Crystal & Symmetry & System & Method & Remark & Closest Br-Ti contact [Å] & Closest Br-Al contact [Å] & off-center displacement of Br from the vacancy at the nearest ideal Ti site [Å] \\
\hline
tetragonal titanium monoaluminide & P4/mmm, no. 123 & one Br atom captured by the Ti monovacancy, Br coordinated by 4 Ti and 8 Al & DFT-r2SCAN & run without spin, though r2SCAN would give the crystal moments & 2.65 & 2.97 & 0.00 \\